DFT results

MgZn<sub>3</sub>O<sub>4</sub> (magnesium zinc oxide) in Pmn2<sub>1</sub>, no. 31, put: acceptor, on: cation, density: saturated, kelvin: 300, level: hse06-edges by py-sc-fermi, on r2SCAN's energies with HSE06's band edges -> log10 of the free hole concentration in cm⁻³ at room temperature 3.4, log10 of the dissolved acceptor concentration in cm⁻³ 18.6, electron chemical potential at room temperature measured from the top of the valence band 1.00 eV